Simulation summary

| crystal | space group | case | theory | mean distance from Si to its 4 nearest neighbours [Å] |
|---|---|---|---|---|
| VCoSiGe | Pmm2 | 1 + 1 superlattice | r2SCAN | 2.382 |